CrRbCs<sub>2</sub>F<sub>6</sub> (Fm-3m) / r2SCAN+rVV10 / energy of formation -3.2 eV/atom